formula & space group & functional & remark & result \\
\hline
Ga3Cm(BO3)4 & R32, rhombohedral & HSE & - & calculated minimum direct band gap 6.62 eV; calculated E_g^SOC 5.78 eV \\
Li2HgCdF6 & Cm & r²SCAN & - & hull distance 35 meV per atom; cohesive energy E_c 3.46 eV per atom; mass density 6.61 g cm⁻³; SOC-corrected formation energy -2.459 eV per atom \\
Cs5SbO4F2 & Amm2 & HSE & - & calculated minimum direct band gap 4.68 eV; calculated E_g^SOC 4.67 eV; calculated lowest direct bandgap including spin-orbit interaction 4.67 eV \\
filled skutterudite Co4YbP12 & - & r²SCAN & - & ytterbium 5d occupation number per atom 2.2; ytterbium 4f occupation number per atom 13.8; centroid of the occupied Yb 4f PDOS (E_F = 0) -0.84 eV; cobalt 3d occupation number per atom 7.9; centroid of the occupied Co 3d PDOS (E_F = 0) -3.22 eV; phosphorus 3p occupation number per atom 3.4 \\
CuF2 & Pbcn, orthorhombic & r2SCAN+U & - & principal component of the electric field gradient at the copper site -22.9 ×10²¹ V/m²; (V_xx − V_yy)/V_zz at the Cu site 0.01; Cu NQCC (absolute value) 122 MHz; highest-frequency Cu NQR line 60.9 MHz; principal component of the electric field gradient at the fluorine site 10.8 ×10²¹ V/m²; (V_xx − V_yy)/V_zz at the F site 0.84 \\
CrAgBaSe3 & P2_1/m, monoclinic & r²SCAN & - & shear modulus 25.3 GPa; Young's modulus E 65.1 GPa; negative ratio of transverse to axial strain 0.29; mass density 6.10 g cm⁻³; incompressibility K 50.5 GPa; A^U 0.99 \\
Ir2AuZn4 & Cmmm & r²SCAN & - & lightness (L*) 76; a* coordinate in CIELAB color space -1; CIELAB b* (+ yellow, − blue) 9; C* 9 \\
NpCa2O5 & C2/c, monoclinic & r2SCAN+U & - & neptunium 6d occupation number per atom 1.7; DOS-weighted average of E − E_VBM over occupied Np 6d states -3.05 eV; neptunium 5f occupation number per atom 3.6; DOS-weighted average of E − E_VBM over occupied Np 5f states -1.24 eV; oxygen 2p occupation number per atom 4.8; DOS-weighted average of E − E_VBM over occupied O 2p states -1.91 eV \\
Ni2SrCs3F9 & P-3m1, trigonal & r2SCAN+U & - & mean Ni spin magnetic moment including the spin polarization it induces 2 Bohr magnetons \\
CuAs2O6 & C2/c, monoclinic & r2SCAN shifted to the HSE06 gap & - & index of refraction at 589 nm for light polarized 5° from the c-axis 1.76; refractive index n along [010] at λ = 589 nm 1.83; index of refraction at 589 nm approximately perpendicular to the bc-plane 1.84 \\
In3CuIr2La3 & P-62m, hexagonal & r²SCAN & metallic, and in good metals electrons carry most of the heat & K/G 2.64; longitudinal speed of sound 3.74 km/s; transverse acoustic velocity 1.88 km/s; mean sound speed 2.11 km/s; Debye temperature T_D 220 K; minimum lattice thermal conductivity 0.51 W/m-K \\
HgGeF6 & R-3, rhombohedral & r²SCAN & - & average QTAIM charge of Hg 1.45 e; average QTAIM charge of Ge 2.81 e; average QTAIM charge of F -0.71 e \\
InZn3Pt4Sr2 & P-4m2, tetragonal & r²SCAN & - & platinum 5d occupation number per atom 9.4; centroid of the occupied Pt 5d PDOS (E_F = 0) -3.11 eV; zinc 3d occupation number per atom 10; centroid of the occupied Zn 3d PDOS (E_F = 0) -7.25 eV; indium 5s occupation number per atom 1.5; centroid of the occupied In 5s PDOS (E_F = 0) -5.84 eV \\
Cu5Pd3 & Cmmm, orthorhombic & r²SCAN & - & lightness (L*) 82; a* coordinate in CIELAB color space 1; CIELAB b* (+ yellow, − blue) 6; C* 6 \\
AcNa2KBr6 & R3, rhombohedral & r2SCAN+rVV10 shifted to the HSE06 gap & - & real part of the refractive index at 589 nm with the electric field perpendicular to c 1.75; refractive index n in the crystallographic c direction at λ = 589 nm 1.74 \\
La3BiNSe & P21/m & r2SCAN+rVV10 & - & bismuth 6p occupation number per atom 3.7; centroid of the occupied Bi 6p PDOS (E_F = 0) -2.12 eV; nitrogen 2p occupation number per atom 3.8; centroid of the occupied N 2p PDOS (E_F = 0) -2.82 eV; selenium 4p occupation number per atom 4.5; centroid of the occupied Se 4p PDOS (E_F = 0) -4.34 eV \\